Relaxed structures from a DFT study of these cases:
- a Ga dangling bond (backed by three N) with added O near the interface of Si3N4 on the polar faces of GaN
- a Ga dangling bond (backed by three N) near the interface of Si3N4 on the polar faces of GaN

They can include metastable forms and reference structures, such as a clean host or a free molecule. Learned potentials proposed many of the starting structures, and made any amorphous part.

A periodic cell (Ga75H20N146OSi50, charge -1), relaxed in HSE06:
292
Lattice="11.4786 0 0 -0.4415 11.4701 0 -0.2932 -0.2245 23.9293" pbc="T T T"
H 7.248 10.305 0.02
N 10.162 1.237 0.448
N 0.028 6.635 0.542
N 9.184 4.409 0.684
N 6.996 1.969 0.817
N 3.841 2.72 0.835
N 0.762 3.572 0.836
N 6.136 4.986 0.759
N 2.167 8.862 0.836
N 10.539 9.641 0.79
N 4.306 11.091 0.775
N 1.686 0.437 0.862
N 3.057 5.782 0.884
N 8.307 7.363 0.928
N 5.266 8.083 0.897
N 7.419 10.406 1.008
Ga 8.741 2.505 1.253
Ga 9.231 10.977 1.319
Ga 6.53 0.273 1.447
Ga 3.379 0.906 1.449
Ga 0.404 1.687 1.361
Ga 5.692 3.179 1.405
Ga 10.951 4.881 1.414
Ga 4.757 6.264 1.413
Ga 1.78 7.034 1.365
Ga 10.135 7.845 1.352
Ga 0.841 10.187 1.394
Ga 2.584 4.087 1.464
Ga 7.848 5.567 1.456
Ga 3.918 9.342 1.493
Ga 7.001 8.619 1.561
N 0.355 1.747 3.338
N 8.799 2.511 3.27
N 10.967 4.838 3.335
N 10.106 7.851 3.314
N 9.22 10.943 3.297
N 6.534 0.199 3.4
N 3.478 0.951 3.402
N 5.655 3.266 3.366
N 2.571 4.005 3.406
N 7.877 5.555 3.377
N 4.818 6.321 3.383
N 1.691 7.094 3.351
N 3.911 9.367 3.411
N 0.814 10.126 3.365
N 7.004 8.617 3.464
Ga 1.684 0.456 3.985
Ga 10.091 1.241 3.994
Ga 7.014 2 3.955
Ga 3.903 2.738 4.027
Ga 0.802 3.515 3.997
Ga 9.212 4.273 3.984
Ga 6.104 5.034 4.02
Ga 3.026 5.811 3.979
Ga -0.052 6.606 4.02
Ga 8.351 7.339 4.021
Ga 2.123 8.864 4.023
Ga 10.529 9.651 3.979
Ga 7.456 10.431 4.01
Ga 5.231 8.086 4.06
Ga 4.346 11.161 4.057
N 7.01 1.99 5.924
N 0.808 3.516 5.948
N 9.215 4.279 5.933
N 3.023 5.81 5.943
N 10.525 9.65 5.934
N 1.688 0.46 5.957
N 10.091 1.226 5.953
N 3.904 2.746 5.975
N 6.117 5.037 5.959
N -0.066 6.587 5.963
N 8.343 7.348 5.96
N 5.229 8.098 5.991
N 2.131 8.877 5.967
N 7.455 10.417 5.958
N 4.346 11.161 5.998
Ga 6.564 0.214 6.602
Ga 3.448 0.967 6.622
Ga 0.377 1.737 6.62
Ga 8.763 2.496 6.59
Ga 5.678 3.247 6.592
Ga 2.576 4.028 6.597
Ga 10.979 4.792 6.596
Ga 7.884 5.556 6.571
Ga 4.785 6.301 6.605
Ga 1.714 7.088 6.598
Ga 10.102 7.882 6.609
Ga 7.004 8.63 6.586
Ga 3.895 9.372 6.614
Ga 0.806 10.151 6.618
Ga 9.215 10.914 6.618
N 8.759 2.502 8.536
N 5.675 3.24 8.535
N 2.576 4.025 8.549
N 10.993 4.795 8.543
N 7.88 5.568 8.503
N 4.791 6.288 8.548
N 1.719 7.091 8.536
N 6.997 8.633 8.526
N 3.893 9.355 8.548
N 6.555 0.201 8.556
N 3.449 0.966 8.574
N 0.383 1.735 8.583
N 10.107 7.908 8.554
N 0.809 10.141 8.58
N 9.212 10.912 8.572
Ga 9.206 4.303 9.138
Ga -0.054 6.606 9.145
Ga 8.333 7.357 9.132
Ga 10.083 1.23 9.206
Ga 6.997 1.984 9.206
Ga 3.905 2.762 9.204
Ga 0.836 3.516 9.246
Ga 6.131 5.015 9.172
Ga 3.015 5.802 9.208
Ga 5.235 8.082 9.151
Ga 2.132 8.863 9.227
Ga 7.443 10.404 9.211
Ga 4.333 11.138 9.172
Ga 1.692 0.439 9.255
Ga 10.539 9.686 9.303
N 8.342 7.378 11.041
N 10.062 1.243 11.134
N 3.905 2.767 11.143
N 9.204 4.345 11.055
N 6.145 4.977 11.116
N 3.008 5.802 11.148
N -0.057 6.641 11.059
N 5.245 8.043 11.082
N 4.298 11.084 11.102
N 1.69 0.413 11.214
N 7.004 1.967 11.163
N 0.835 3.529 11.236
N 2.145 8.837 11.181
N 7.422 10.401 11.172
N 10.542 9.749 11.325
Ga 3.46 0.958 11.728
Ga 8.787 2.568 11.725
Ga 10.966 4.87 11.66
Ga 7.873 5.621 11.732
Ga 4.803 6.244 11.72
Ga 10.089 7.902 11.74
Ga 6.998 8.591 11.719
Ga 6.482 0.169 11.759
Ga 0.35 1.708 11.847
Ga 5.673 3.207 11.82
Ga 1.679 7.052 11.823
Ga 3.932 9.281 11.756
Ga 2.616 4.044 11.935
Ga 9.108 11.019 11.931
Ga 0.919 10.106 12.016
H 0.254 1.493 13.387
O 3.592 1.093 13.531
N 6.098 0.091 13.591
N 9.043 2.956 13.555
N 10.82 5.218 13.583
N 8.107 5.767 13.639
N 5.029 6.081 13.61
N 9.997 7.821 13.634
N 6.979 8.242 13.59
N 1.407 7.132 13.741
N 4.057 8.674 13.743
N 2.973 4.288 13.802
N 9.009 0.024 13.914
N 5.511 3.065 13.864
H 0.011 4.555 14.007
N 1.533 9.803 13.971
Si 9.188 4.573 14.082
H 4.278 9.598 14.14
H 6.474 3.096 14.213
Si 8.402 7.411 14.153
Si 5.497 7.591 14.197
Si 4.976 1.178 14.332
Si -0.213 6.845 14.265
Si 4.589 4.61 14.353
H 0.492 2.656 14.477
Si 2.379 8.345 14.486
H 9.254 10.963 14.482
Si 7.359 -0.069 14.721
Si 8.903 1.75 14.765
N 0.59 3.436 15.129
Si 2.208 3.916 15.266
Si 0.883 10.598 15.268
N 7.431 1.448 15.458
N 1.49 0.8 15.556
N 9.269 4.344 15.746
N 10.662 10.633 15.711
N 4.558 0.391 15.928
N 10.189 1.869 15.938
N 3.356 2.722 15.874
N 5.695 7.651 15.907
N 8.466 7.878 15.856
N 6.534 10.203 15.895
N -0.379 6.802 16.019
N 4.72 4.801 16.09
Si 10.677 3.482 16.17
N 2.811 8.049 16.173
Si -0.095 0.787 16.323
Si 2.975 1.167 16.322
H 9.081 5.115 16.368
N 1.973 5.261 16.41
Si 7.027 8.633 16.408
Si 9.8 7.588 16.895
Si 4.382 7.926 16.906
N 1.291 10.018 16.908
Si 5.241 10.86 16.908
H 6.387 1.99 16.986
Si 4.546 3.308 16.979
Si 3.472 5.375 17.202
Si 0.516 5.766 17.155
Si -0.357 10.18 17.317
N -0.375 4.229 17.624
Si 2.519 9.161 17.604
N 4.25 9.557 17.56
N 5.688 2.301 17.69
H 6.811 6.045 17.84
N -0.136 0.287 18.041
N 2.555 1.365 17.965
N 10.303 8.902 17.957
N 9.402 6.43 18.085
N 4.076 6.686 18.1
N 7.087 8.772 18.137
N 6.839 0.095 18.177
N 3.523 3.993 18.213
H 1.982 0.643 18.372
H 8.831 2.131 18.532
N 0.609 6.752 18.597
Si 7.932 5.99 18.791
Si 7.367 10.354 18.872
Si 2.67 2.743 18.953
Si 10.078 3.892 19.046
Si 5.924 1.266 19.127
N 9.662 2.206 19.115
N 8.365 4.428 19.338
N 2.109 8.847 19.345
Si 10.364 0.678 19.431
Si 10.568 6.517 19.369
N 8.972 10.667 19.517
Si 10.106 9.296 19.649
Si 6.499 8.124 19.698
Si 4.279 6.276 19.819
Si 1.606 7.268 19.944
N 4.979 -0.058 19.956
N 1.289 3.039 19.976
N 10.928 4.985 20.084
N 3.784 2.309 20.16
N 5.432 4.906 20.185
N 7.498 6.862 20.24
N 6.389 2.481 20.345
N 2.566 5.862 20.278
N 9.899 7.769 20.325
N 4.897 7.923 20.267
N 6.637 9.747 20.313
Si 7.115 4.039 20.426
N 2.138 0.317 20.524
Si 1.122 4.665 20.615
N -0.027 9.885 20.607
Si 1.719 10.062 20.583
Si 3.774 0.739 20.802
Si 4.897 3.365 20.754
Si 4.785 9.743 20.792
N 10.989 0.939 21.147
Si 1.133 1.606 21.056
H -0.382 10.701 21.117
Si 8.687 7.369 21.463
H 0.153 8.224 21.506
N 0.698 7.364 21.561
N 3.145 9.883 21.673
Si 7.264 10.086 21.907
N 8.373 0.273 22.16
N 7.369 4.292 22.169
N 0.77 4.833 22.327
N 8.198 8.736 22.323
N 4.529 3.631 22.419
N 9.54 6.026 22.366
N 5.536 10.147 22.398
H 7.571 0.811 22.503
N 4.077 0.936 22.481
Si 9.809 1.257 22.505
N 1.677 2.305 22.544
N 10.123 3.032 22.53
H 5.504 6.119 22.564
Si -0.173 6.236 22.642
Si 8.971 4.394 22.835
Si 5.795 4.719 22.934
Si 3.432 2.407 23.04
Si 0.38 3.354 23.043
Si 4.058 10.826 22.951
H 1.929 8.639 23.745
H 10.175 9.399 23.7
H 7.966 7.299 23.848
H 5.015 7.915 23.809
